We ran LAK on r²SCAN geometries on an In atom (bonded to 6 O; 3.98 Å from the defect) at interstitial H (charge -1; as H on metal; nearest metals Zn at 1.6 Å, Zn at 2.0 Å, In at 2.7 Å, Ga at 2.8 Å and Zn at 3.1 Å) in amorphous InGaZnO4 (cooled at 270 K/ps) (remark: such values missed their lab check, which had only other elements; a learned potential made the glass; usually not the lowest form at this charge; includes a lasting rearrangement of the glass) and found that its quadrupole coupling C_Q of ¹¹⁵In is -147 MHz. When an In atom (bonded to 6 O; 3.75 Å from the defect) at an O vacancy holding two H (charge +2; as one H on metal and a hydroxyl; the missing O was bonded to 2 In, 1 Ga and 1 Zn; nearest metals In at 2.1 Å, Zn at 2.2 Å, In at 2.2 Å, Ga at 2.4 Å and Ga at 3.7 Å) in amorphous indium gallium zinc oxide with an atomic ratio of In:Ga:Zn = 10:1:1 is calculated with LAK on r²SCAN geometries (remark: such values missed their lab check, which had only other elements; a learned potential made the glass), the quadrupole coupling C_Q of ¹¹⁵In is 236 MHz.